First-principles data

[LAK on r2SCAN geometries] a-InGaZnO4 (low density, 5.53 g/cc), Zn atom (bonded to 5 O; to 4 O without the defect; 2.62 Å from the defect) at interstitial H (charge +1; as a hydroxyl; nearest metals Ga at 2.4 Å, Ga at 2.6 Å, Zn at 2.6 Å, Zn at 2.9 Å and Ga at 3.0 Å) (remark: such values missed their lab check; a learned potential made the glass): ⁶⁷Zn quadrupolar coupling constant C_Q = -27.8 MHz